Simulation summary

Formula, Space group, Case, Functional, Result
GeIrSe, P2₁/c, -, DFT (r2SCAN), "Eg (r2SCAN, no SOC) 1.00 eV"
IrCo₄Ta, F-43m, -, DFT (r2SCAN), magnitude of ms(Ta) with SOC 0.29 μB; magnitude of ms(Co) with SOC 1.90 μB; magnitude of ms(Ir) with SOC 0.48 μB; total spin magnetization with SOC 7.28 μB per formula unit
PtIrRh₂, R-3m, 193Ir Mössbauer parameters, DFT (r2SCAN), Ir isomer shift δ (vs. Ir metal) 0.47 mm/s
ThRb₂Br₅Cl, I4mm, -, r²SCAN+rVV10 shifted to the HSE06 gap, direct absorption edge (α = 1 μm⁻¹) 5.50 eV; calculated absorption onset energy minus bandgap 0.26 eV; direct absorption edge (α = 10 μm⁻¹) 5.58 eV; α_direct at λ = 589 nm 0.00 per μm; ideal PCE at 0.5 μm absorber thickness (direct transitions only) 0.0 %
CuNiTi₄, P4/mmm, -, DFT (r2SCAN), C11 231 GPa; C12 81.1 GPa; C13 120 GPa; C33 167 GPa; C44 83.5 GPa; C66 52.4 GPa
PtMnTi₂, P4/mmm, -, DFT (r2SCAN), C11 307 GPa; C12 143 GPa; C13 152 GPa; C33 329 GPa; C44 70.4 GPa; C66 72.6 GPa
KTP-type NaTiO₅P, -, -, DFT (r2SCAN), ΔEf -2.79 eV atom⁻¹
La4GeAsS2, P2/m, -, r²SCAN+rVV10, imaginary part of the dielectric constant due to interband transitions at 3 eV 7.5; imaginary part of the dielectric constant due to interband transitions at 5 eV 6.9
GeAs₄Te₇, P-3m1, -, r²SCAN+rVV10, bulk modulus B 37 GPa
K₈Sb₂Po, Immm, -, r²SCAN+rVV10, DOS effective mass md* of the conduction band 0.18 m_e; CB effective density of states at 300 K 2e+18 per cm³; energy difference between the first and second conduction bands 1.08 eV; hole effective mass mp* 3.3 m_e; density-of-states mass md* for holes 5.7 m_e; valence band effective density of states Nv at 300 K 3.4e+20 per cm³
Ga₄Co₃Zr₂, Fmmm, -, DFT (r2SCAN), ΔEf -0.35 eV atom⁻¹
Y2ScZnN, P4/mmm, -, DFT (r2SCAN), principal EFG component Vzz at the Zn site -0.12 ×10²¹ V/m²; quadrupole asymmetry parameter for zinc 0.00; magnitude of CQ(Zn) 0.342 MHz; highest-frequency Zn NQR line 0.102 MHz; principal EFG component Vzz at the N site -0.67 ×10²¹ V/m²; quadrupole asymmetry parameter for nitrogen 0.00